formula; space group; case; functional; remark; formation energy [eV/atom]
trigonal Ce₂AgAuSi₂ (cerium silver gold silicide); P3m1; -; PBEsol; -; -0.58
hexagonal Sr-Ni-Cu compound SrNiCu₄; P6̄m2; -; PBEsol; -; -0.05
monoclinic Pb₂CdSnSe₂S₂; Pm; -; MACE-MPA-0 (machine-learned potential); -; -0.49
cubic Pt-Ni-Al compound PtNi₃Al₄; Im3̄m; -; HSE06; -; -0.80
hexagonal ordered Hf₀.₂₅Zr₀.₇₅P; P6̄m2; P-6m2 order with 15% unlike pairs; r2SCAN; -; -1.53
rhombohedral TiSHCl; R3m; -; HSE06+D3(BJ); -; -1.27
trigonal Mo₂ZrSe₅Te; P3m1; -; HSE06; doubtful: it includes the strain energy of another functional's geometry; -0.68
orthorhombic RbNa₂P (rubidium sodium phosphide); Pmmn; -; HSE06; -; -0.31
hexagonal Zr₄HfSiN₂; P6̄m2; -; PBEsol; -; -1.14
C4Br6; C2/m; -; PET-MAD-S 1.6+D3(BJ) (machine-learned potential); -; 0.25
monoclinic ordered Ba₀.₅Sr₁.₅ScO₃; C2; -; PBEsol; -; -2.76
TiFe3Cd2; P4/mmm; -; PET-OMat-S (machine-learned potential); -; 0.16
orthorhombic V-Pt compound V₂Pt₃; Cmcm; -; r2SCAN; -; -0.54
hexagonal NiGaO₃ (nickel gallium oxide); P6₃/mmc; -; SCAN+rVV10; doubtful: it includes the strain energy of another functional's geometry; -1.57
monoclinic Co₄Ge (cobalt germanide); C2/c; -; PET-OMat-S (machine-learned potential); -; -0.02
cubic Ni₆BBi₂; Fm3̄m; -; r2SCAN; -; 0.10
HfPb; Cmcm; -; PET-OMat-S (machine-learned potential); -; 0.09
tetragonal CaGe₄O₄; I4₁/amd; -; PBEsol; doubtful: two programs disagree under PBEsol; -0.72
hexagonal U-Pd-In compound UPdIn; P6̄2m; -; r2SCAN; doubtful: it includes the strain energy of another functional's geometry; -0.44
tetragonal Ba₂Pd₄AuP₃ (barium palladium gold phosphide); P4̄m2; -; optPBE-vdW; -; -0.68
orthorhombic Zr-Pt compound ZrPt₂; Immm; -; r2SCAN+rVV10; -; -1.07
orthorhombic Sn₂Cd₃Se₄Te; Imm2; -; HSE06; -; -0.45
monoclinic ordered CuBS₁.₅Se₀.₅; C2; C2 order with 42% unlike pairs; r2SCAN; -; -0.38
orthorhombic AlBiTe (aluminum bismuth telluride); Pnma; -; vdW-DF-cx; doubtful: it includes the strain energy of another functional's geometry; -0.25
Co2Al3; I4/mmm; -; PBEsol; -; -0.50
Ca2TeSe2; I4/mmm; -; WC; doubtful: it includes the strain energy of another functional's geometry; -1.44
orthorhombic Ti-Ta-Co-Ga compound Ti₃TaCo₄Ga₄; Pmm2; -; MACE-MPA-0 (machine-learned potential); -; -0.27
orthorhombic Cu-Ir compound Cu₅Ir; Amm2; -; PBEsol; -; 0.08
orthorhombic Mo-Ni compound Mo₄Ni; Fmmm; -; SOGGA; -; 0.04
monoclinic Bi₄SnTe₄ (bismuth tin telluride); C2/m; -; PBEsol; -; -0.12
SnGe2Se3; P21/m; -; r2SCAN+rVV10; -; -0.28
triclinic CaCdGe₂As₄; P1; -; HSE06; doubtful: it includes the strain energy of another functional's geometry; -0.31